| formula | theory | remark | electron barrier from the first layer into the second layer [eV] |
|---|---|---|---|
| Ca0.5Pb0.5HfO3/BaSnO3 on Ca0.5Pb0.5HfO3(001) | a dielectric-dependent hybrid + spin-orbit coupling | this method failed a lab check: barrier for electrons | -2.55 |